Compound  Symmetry  Case  Method  Remark  Mean electron mass [electron masses]
ordered Cd$_{2}$Ge$_{0.5}$Si$_{0.5}$O$_{4}$  P2/m, #10  +2.4% biaxial strain in the (010) plane  rev-vdW-DF2  -  0.13
strontium lutetium hafnium oxide (SrLu$_{2}$HfO$_{6}$)  R$\bar{3}$, #148  -2% biaxial strain in the (0001) plane  HSE06  -  0.44
ordered Ba$_{0.25}$Sr$_{0.5}$Ca$_{0.25}$S  Cmmm, #65  -3% biaxial strain in the (001) plane, other dimensions held  MS0  doubtful  0.43
Cd2Pb8Se3STe6  Pm  -  r2SCAN  doubtful: the cells may differ in a second way, such as a distortion that only some of them made, so their differences needn't come from the stated change  0.64
AsOF  Cc, #9  -  TASK  -  1.02
C$_{6}$H$_{4}$N$_{2}$Se  P2$_{1}$/c, #14  -  LDA  doubtful  2.73
CS$_{2}$ (carbon disulphide)  Cmce, #64  at 4 GPa  TASK  -  0.90
CdI2-type nickel dioxide  -  +2.25% shear strain between [11-20] and [1-100]  HSE06+D3  doubtful  0.85
Cs$_{6}$OSe$_{2}$  P$\bar{3}$m1, #164  at 0.5 GPa  HSE06  -  0.33
potassium lanthanum yttrium oxide (K$_{2}$LaYO$_{4}$)  P2/m, #10  -  LDA  doubtful  0.74
AgSbF$_{4}$  P4/mmm, #123  -  vdW-DF-C09  -  0.47
C$_{2}$H$_{4}$As$_{4}$  Cc, #9  -  TM  -  0.74
C$_{20}$H$_{18}$  C2, #5  +2.4% biaxial strain in the (001) plane  r²SCAN+rVV10  -  3.55
SnPb$_{2}$SrTe$_{3}$S  Pm, #6  +2% uniaxial strain along [100], other dimensions held  HLE17  -  0.39
Ba$_{3}$P$_{2}$O$_{2}$S$_{6}$  P$\bar{3}$m1, #164  -  PBEsol  -  0.50
MgBeCd2Te4  P3m1  -  HLE17  -  0.18
Bi$_{3}$SbO$_{2}$S$_{4}$  Cm, #8  at 4.5 GPa  PBEsol  -  0.24
BiBa$_{2}$AsO$_{6}$  R$\bar{3}$, #148  on the lattice of Ba2BiSbO6  PBEsol  -  0.30
AlGa$_{6}$PSb$_{6}$  Imm2, #44  -1% biaxial strain in the (001) plane  r²SCAN+rVV10  doubtful  0.15
CuBSSe  Cc, #9  -  HSE06  -  0.39
dehydroxylated pyrophyllite (Al$_{2}$Si$_{4}$O$_{11}$)  -  -  HSE06+D3  -  0.51
C$_{4}$Cl$_{6}$  R$\bar{3}$m, #166  at 4.5 GPa  r²SCAN+D3(BJ)  -  1.87
zinc-blende SiGe  F-43m  -  r2SCAN  -  0.27
Cs2NaBiBr6  Fm-3m  -  HSE06  -  0.43
Al4NPAs2  P-4m2  -  r2SCAN  doubtful  0.27
C18H4I4N4S4  P-1  at 6 GPa  rVV10  doubtful  0.74
Zr2SnS6  P-3m1  -3.6% biaxial strain in the (0001) plane  AK13  -  0.68
Zn5S2SeTe2  Cm  -  r2SCAN  -  0.15
ordered Al$_{0.5}$Ga$_{0.5}$Te  Cm, #8  +3% biaxial strain in the (001) plane, other dimensions held  HSE06+D3  -  0.14
C$_{5}$FeSe$_{5}$  C2/c, #15  +1% biaxial strain in the (100) plane  r²SCAN+rVV10  doubtful  2.85
Al$_{4}$B$_{3}$P$_{3}$As$_{4}$  R3m, #160  -  PBEsol  -  0.32
YGeNO$_{2}$  I2$_{1}$2$_{1}$2$_{1}$, #24  -  HSE06  -  0.39